Simulation summary

compound, symmetry, system, method, remark, result, measured
Sc4Ir7Ge6, Im-3m, "Ag substituting for Ir (6-fold site), 14.3% Ag", SCAN, -, average DOS within approximately ±0.4 eV of the Fermi level 0.381 states/eV per atom, -
D022 NbAl₃, -, "Sc_Al (site 2 of 2), 1 of 27 replaced", HSE, -, average DOS within approximately ±0.4 eV of the Fermi level 0.139 states/eV per atom, -
NbIr3, Pm-3m, "Re substituting for Nb, 1 in 8", HSE12s, -, average DOS within approximately ±0.4 eV of the Fermi level 0.333 states/eV per atom, -
Mg3Cd3S4Te2, P3m1, "neutral Cd vacancy (next to 3 S and 1 Te), 48-atom cell", LDA, -, computed largest gap near E_F 0.387 eV; computed energy separation between the highest filled and lowest empty states 0.000 eV, -
orthorhombic Hf₂ZrTi₃In₂, Fmmm, -, r²SCAN, -, formation energy from the elements -0.2 eV per atom, -
SrPd, P21/m, -, optB88-vdW, -, average DOS within approximately ±0.4 eV of the Fermi level 0.335 states/eV per atom, -
monoclinic SrCa₃Ru₂Ga₂, Cm, -, r²SCAN, -, computed E_gap 0.0 eV, -
(112̄0) rhombohedral SrPdNiZn surface, R3m, 8.5 Å thick film, r²SCAN, -, E_surf 1.1 J/m2, -
(311) cubic Au surface, Im3̄m, 12.2 Å thick film, GGA-PBEsol, -, E_surf 1.0 J/m2, "Au (fcc, Fm-3m): mean surface energy 1.4 J/m²"
Co5NiCu2, Pmm2, -, GGA-PBEsol, -, average DOS within approximately ±0.4 eV of the Fermi level 1.087 states/eV per atom; spin polarization P close to the Fermi level -64.69 %; largest local spin magnetic moment μ_spin 1.639 Bohr magnetons, -
monoclinic NaHgSe, C2/m, -, HSE, -, "computed direct gap E_g,dir 2.269 eV; reciprocal of the direction-averaged inverse hole effective mass 0.517 m0", -
monoclinic Ni₂Cu₄SnSb₇, Pm, -, PET-OMat-S (machine-learned potential), -, bulk elastic modulus 79 GPa, -
Ga3Al2P4Sb, Cm, "(010) surface, 3.9 Å film", r²SCAN, -, E_vac − E_VBM 5.8 eV, -
monoclinic CuI₂Br, P2₁/m, -, GGA-PBEsol, -, cell volume per atom 31 Å^3/atom, -
cubic BaSnO3, Pm-3m, "Ag substituting for Sn, 1 in 7", HSE, doubtful: it includes the strain energy of another functional's geometry, ΔE_sub 8.0 eV, -
(010) orthorhombic Zr₄Co surface, Ibam, 12.6 Å thick film, HSE, doubtful: it includes the strain energy of another functional's geometry, E_surf 1.6 J/m2, -
monoclinic Sr₃Pd₇In₂, C2/m, "V_Pd⁰ (6-fold site), 36 atoms per supercell, pure elements as reference", GGA-PBEsol, -, E_f 1.9 eV, -
(101̄0) rhombohedral ScGaN₂ surface, R3̄m, 5.4 Å thick film, sX-LDA, -, computed E_gap 1.5 eV, -
tetragonal YPdBi₂, P4/nmm, -, PET-OMAD-S (machine-learned potential), -, polycrystalline shear modulus in the Voigt-Reuss-Hill approximation 27.68 GPa; Young's modulus (Voigt–Reuss–Hill average) 73.35 GPa; elastic modulus C11 107.5 GPa; elastic modulus C12 55.35 GPa; elastic modulus C13 50.83 GPa; elastic modulus C33 100.5 GPa, -
(100) tetragonal LaCoGeN surface, P4/nmm, 7.6 Å thick film, HISS, -, computed E_gap 0.0 eV, -
RuRhCoAl3, P3m1, "Fe substituting for Al (next to 6 Al, 3 Co, 2 Rh and 3 Ru), 1 in 18", r²SCAN, doubtful, average DOS within approximately ±0.4 eV of the Fermi level 0.228 states/eV per atom; spin polarization P close to the Fermi level 1.75 %; net spin magnetization integrated over the cell 4.231 Bohr magnetons; largest local spin magnetic moment μ_spin 3.234 Bohr magnetons, -
(0001) hexagonal Mg₃Hf₃Zr surface, P6₃/m, 9.9 Å thick film, r²SCAN, -, average nearest-neighbor distance 3.010 Å; geometric slab thickness excluding atomic radii 7.738 Å; shortest interatomic distance 2.946 Å, -
Y2PtSi, -, "(001) film, about 7 Å thick (on the ordered crystal's own axes), with La for the outermost Y", GGA-PBEsol, -, vacuum work function 2.1 eV, -
orthorhombic GaB₇In₄P₈As₄, Fmm2, -, r²SCAN, -, crystal density 4.670 g/cc; average nearest-neighbor distance 2.143 Å; unit-cell parameter a 7.121 Å; cell length b 7.147 Å; length of lattice vector c 32.20 Å; average distance from Ga to its 4 nearest neighbors 2.313 Å, -
(101̄0) rhombohedral KGdTe₂ surface, R3̄m, 7.7 Å thick film, HSE, -, computed E_gap 0.8 eV, -
Y4Ag3Zn, P4/mmm, "(110) surface, 5.0 Å film", GGA-PBEsol, doubtful, average DOS within approximately ±0.2 eV of the Fermi level 1.160 states/eV per atom, -
(112̄0) hexagonal NiCo₂Ge₂ surface, P6̄m2, 3.9 Å thick film, GGA-PBEsol, not the ground state; doubtful, spin polarization P close to the Fermi level -27.57 %, -
(110) tetragonal Ir₃CuAl₄ surface, P4/mmm, 10.5 Å thick film, HSE, -, vacuum work function 5.1 eV, -
orthorhombic CsLaCdTe₃, Cmcm, "V_Cd⁰, 36 atoms per supercell, pure elements as reference", GGA-PBEsol, -, E_f 2.1 eV, -
(110) cubic Cs₂TlMnCl₆ surface, Fm3̄m, 7.5 Å thick film, GGA-PBEsol, -, average nearest-neighbor distance 2.637 Å; geometric slab thickness excluding atomic radii 6.394 Å; shortest interatomic distance 2.258 Å, -
monoclinic LaAlTaNbO₈, P2, -, HSE12, doubtful, reciprocal of the direction-averaged inverse hole effective mass 1.209 m0, -
AlB2-type NbB₂, -, "Cᵢ⁰, 24-atom simulation cell, Nb-rich chemical potentials", r²SCAN, -, E_f 6.4 eV, -